Calculated properties

When the gas-phase dissociative ionization e⁻ + GeF4(py) → GeF4 + pyridine⁺ + 2 e⁻ (py: pyridine) is calculated with B2GP-PLYP-D3(BJ)//ωB97X-D3(BJ) (remark: not checked against measurements), the 0 K thermochemical threshold energy is 9.95 eV.
When the gas-phase dissociative ionization e⁻ + InMeI2 → InI2⁺ + CH3 + 2 e⁻ is calculated with r²SCAN-D4//ωB97X-D3(BJ) (remark: not checked against measurements), the 0 K thermochemical threshold energy is 9.73 eV.
When dissociative ionization of gaseous BiF2 into BiF + F⁺ + 2 e⁻ by electron impact is calculated with B2GP-PLYP-D3(BJ)//ωB97X-D3(BJ) (remark: not checked against measurements), the 0 K thermochemical threshold energy is 21.15 eV.
When the gas-phase dissociative ionization e⁻ + GaMe2(iBu) → GaMe2⁺ + iBu + 2 e⁻ is calculated with PBE0-D3(BJ)//ωB97X-D3(BJ) (remark: not checked against measurements), the 0 K thermochemical threshold energy is 8.88 eV.